DFT results

- 1T-HfS2 (P-3m1): PET-MAD-S 1.6+D3(BJ) (machine-learned potential) volume 22.4 Å³/atom